DFT results

[DFT (PBEsol)] Sc2InN3 (space group P2/m): formation energy = -1.30 eV/atom